{"formula": "simple cubic Bi", "xc": "DFT (LDA)", "D(E) averaged from about 0.2 eV below to about 0.2 eV above EF [states/eV per atom]": 0.513, "average vF [10⁵ m/s]": 17.73}
{"formula": "Cd₃BiNAs₂", "sg": "No. 187", "case": "at 4.5 gigapascals", "xc": "DFT-PBE", "D(E) averaged from about 0.2 eV below to about 0.2 eV above EF [states/eV per atom]": 0.252}